First-principles data

otherwise H-covered Si(001)-2×1, band of the Ge-H stretch of GeH bonded to Ge and two Si (one mode per cell) at the reacting site after the step H2O(g) → OH* + H* (at the two atoms of one dimer (bare Ge and bare Ge)), 2.4 nm² cell by DFT-PBEsol (remark: not checked against measurements; the product may have lower forms; rough, from few k-points) => IR intensity per cell summed over both in-plane directions 44 km/mol
α-cristobalite SiO2(101) with 4.9 NH2 per nm², band of the rock of CH2 bonded to C and N (mixed with the rock of CH3 bonded to C; rock of CH3 bonded to N; the higher in wavenumber of 2 such; one mode per cell) at the reacting site after the step N-H* + Hf(NEtMe)4 → N-Hf(NEtMe)3* + HNEtMe, 1.6 nm² cell by rev-vdW-DF2 (remark: not checked against measurements; one of several forms of this termination; the product may have lower forms) => infrared intensity I⊥ (per cell, field perpendicular to the surface plane) 1.5 km/mol